First-principles data

- interfacial Cu in the Ir(111)/two-layer graphene coincidence supercell, most stable site, one solute atom per 0.83 nm², matched at 13:16 surface cells, rotated by 13.9°, graphene strained by -0.5% and -0.5%: r2SCAN+rVV10 (remark: an idealized interface, with no sites tried inside the graphene) shortest Cu-Ir distance from the solute 2.72 Å, shortest Cu-C distance from the solute 3.52 Å, Bader charge of the Cu solute 0.32 e, Hirshfeld magnetic moment of the Cu solute 0.00 μB, Voronoi volume of the Cu solute 17.7 Å³